Calculated properties

1. La2LuNiAl3Ge2 (Amm2), +3% uniaxial strain along [010]: MS-PBEl density of states within about 0.2 eV of the Fermi level 0.490 states/eV per atom
2. Ta-Fe-Zn compound Ta2FeZn (#123): r2SCAN meta-GGA density of states within about 0.2 eV of the Fermi level 0.717 states/eV per atom, mean Fermi velocity 3.275 10⁵ m/s, shear modulus (Hill average) 81.92 GPa, Young's modulus (Hill average) 215.4 GPa, elastic constant C11 326.5 GPa, elastic constant C12 136.1 GPa
3. GeC (#156), -3% biaxial strain in the (0001) plane: DFT-LDA density of states within about 0.2 eV of the Fermi level 0.181 states/eV per atom
4. scandium tin sulfide Sc6Sn2S (#164): GGA-PBEsol density of states within about 0.2 eV of the Fermi level 1.004 states/eV per atom